{"formula": "InI", "sg": "Cmcm, orthorhombic", "xc": "r2SCAN", "computed bandgap [eV]": 1.52}
{"formula": "GeSi2N4", "sg": "P2_1/m, monoclinic", "xc": "PET-OMAD-S (machine-learned potential)", "V/N [Å3/atom]": 11.1}
{"formula": "FeSb2", "case": "(010) film, about 13 Å thick, with As for the outermost Sb", "xc": "WC", "work function φ [eV]": 4.51}
{"formula": "ordered Ga0.75Al0.25As0.75Sb0.25", "sg": "Amm2, orthorhombic", "case": "Hg_Al, 1 of 4 replaced", "xc": "PBEsol", "substitutional energy [eV]": 1.21}